Ba6SrCa8 in R-3 was studied in r²SCAN, where its electrons per atom (filled shells, Ba 5p) equals 6.0 and its band centre from the Fermi level (filled shells, Ba 5p) equals -14.63 eV.
C7H8BrCuNO in P-1 was studied in r2SCAN+rVV10, where its electrons per atom (filled shells, C 2p) equals 2.8, its band centre from the valence band top (filled shells, C 2p) equals -5.57 eV, its electrons per atom (filled shells, O 2p) equals 4.9, its band centre from the valence band top (filled shells, O 2p) equals -3.77 eV, its electrons per atom (filled shells, Br 4p) equals 5.6 and its band centre from the valence band top (filled shells, Br 4p) equals -1.51 eV.
Mn8CrZr3 in P1 was studied in r²SCAN, where its electrons per atom (filled shells, Zr 4d) equals 3.3, its band centre from the Fermi level (filled shells, Zr 4d) equals -1.83 eV, its electrons per atom (filled shells, Cr 3d) equals 4.9, its band centre from the Fermi level (filled shells, Cr 3d) equals -1.87 eV, its electrons per atom (filled shells, Mn 3d) equals 5.6 and its band centre from the Fermi level (filled shells, Mn 3d) equals -2.90 eV.
Within r²SCAN, AuCu2Sc3 in P-3m1 is found to have an electrons per atom (filled shells, Sc 3d) of 1.9, a band centre from the Fermi level (filled shells, Sc 3d) of -2.04 eV, an electrons per atom (filled shells, Cu 3d) of 9.7, a band centre from the Fermi level (filled shells, Cu 3d) of -3.24 eV, an electrons per atom (filled shells, Au 5d) of 9.5 and a band centre from the Fermi level (filled shells, Au 5d) of -5.49 eV.
Sn2Ga3IrSc3 in P-62m was studied in r²SCAN, where its electrons per atom (filled shells, Sc 3d) equals 1.9, its band centre from the Fermi level (filled shells, Sc 3d) equals -2.30 eV, its electrons per atom (filled shells, Ir 5d) equals 8.0, its band centre from the Fermi level (filled shells, Ir 5d) equals -3.40 eV, its electrons per atom (filled shells, Ga 4s) equals 1.1 and its band centre from the Fermi level (filled shells, Ga 4s) equals -7.36 eV.
Within r²SCAN, Nb3FrO8 in Cmcm is found to have an electrons per atom (filled shells, Nb 4d) of 2.5, a band centre from the valence band top (filled shells, Nb 4d) of -3.24 eV, an electrons per atom (filled shells, O 2p) of 4.8 and a band centre from the valence band top (filled shells, O 2p) of -2.04 eV.
Within r2SCAN+U, NiBiLa2O6 in P2_1/c is found to have an electrons per atom (filled shells, Bi 6p) of 1.2, a band centre from the Fermi level (filled shells, Bi 6p) of -4.99 eV, an electrons per atom (filled shells, Ni 3d) of 8.2, a band centre from the Fermi level (filled shells, Ni 3d) of -3.44 eV, an electrons per atom (filled shells, O 2p) of 4.9 and a band centre from the Fermi level (filled shells, O 2p) of -3.21 eV.
Within r²SCAN, In3Pd4MgBa2 in P-4m2 is found to have an electrons per atom (filled shells, Ba 5p) of 6.0, a band centre from the Fermi level (filled shells, Ba 5p) of -13.72 eV, an electrons per atom (filled shells, Pd 4d) of 9.5, a band centre from the Fermi level (filled shells, Pd 4d) of -2.92 eV, an electrons per atom (filled shells, In 5s) of 1.4 and a band centre from the Fermi level (filled shells, In 5s) of -5.57 eV.
HgCuRbCl4 in P2_1/m was studied in r2SCAN+rVV10, where its electrons per atom (filled shells, Rb 4p) equals 6.0, its band centre from the valence band top (filled shells, Rb 4p) equals -9.75 eV, its electrons per atom (filled shells, Cu 3d) equals 9.6, its band centre from the valence band top (filled shells, Cu 3d) equals -1.17 eV, its electrons per atom (filled shells, Hg 5d) equals 10 and its band centre from the valence band top (filled shells, Hg 5d) equals -6.17 eV.
InNiGe in F-43m was studied in r²SCAN, where its electrons per atom (filled shells, Ge 4s) equals 1.4, its band centre from the Fermi level (filled shells, Ge 4s) equals -8.53 eV, its electrons per atom (filled shells, Ge 4p) equals 2.8 and its band centre from the Fermi level (filled shells, Ge 4p) equals -3.53 eV.
Within r2SCAN+rVV10, UPaCs2S6 in Fm-3m is found to have an electrons per atom (filled shells, Cs 5p) of 6.0, a band centre from the valence band top (filled shells, Cs 5p) of -7.25 eV, an electrons per atom (filled shells, Pa 6d) of 2.8, an electrons per atom (filled shells, Pa 5f) of 1.7, a band centre from the valence band top (filled shells, Pa 5f) of -1.55 eV and an electrons per atom (filled shells, U 6d) of 2.7.
Within r2SCAN+U, Co2Ra2FrF9 in R3m is found to have an electrons per atom (filled shells, Co 3d) of 7.1, a band centre from the valence band top (filled shells, Co 3d) of -2.13 eV, an electrons per atom (filled shells, F 2p) of 5.8 and a band centre from the valence band top (filled shells, F 2p) of -3.27 eV.